Computed values

Within PBEsol on HSE06 geometries, Pd on In's site in bixbyite In2O3 [Ia-3] (charge 0, spin 1/2, on the In site with 6 O at a mean 2.18 Å, about Ci symmetry, nucleus: In with 6 O at 2.14 to 2.24 Å, 3.35 Å from the atom with the most spin, mean of 2 alike, the lower in axial coupling's size of 2 such) (remark: rough, as it's sensitive to the k-mesh; the isotropic part lacks core polarization) is found to have an isotropic ¹¹⁵In hyperfine coupling a of -37.8 MHz and an axial ¹¹⁵In hyperfine coupling b (A∥ = a + 2b) of 1.17 MHz.